Computed values

w-BN (#186), +1.2% biaxial strain in the (0001) plane by PBE+D4 => energy relative to the unstrained structure 5.343 meV atom⁻¹, mean biaxial stress (tension positive) 12.30 GPa
rock-salt CsCl, +2% biaxial strain in the (001) plane by PET-OMAD-S (machine-learned potential) => energy relative to the unstrained structure 3.178 meV atom⁻¹, mean biaxial stress (tension positive) 0.574 GPa
tantalum vanadium oxide Ta₃VO₁₀ (#6), +3.6% biaxial strain in the (001) plane, other dimensions held by PET-OMat-S (machine-learned potential) => energy relative to the unstrained structure 34.57 meV atom⁻¹, mean biaxial stress (tension positive) 9.512 GPa
zinc chloride ZnCl₂, nanosheet, -2% biaxial strain in its plane by PET-MAD-S 1.6 (machine-learned potential) => energy relative to the unstrained structure 6.062 meV atom⁻¹, mean normal membrane stress (tension positive) -1.388 N/m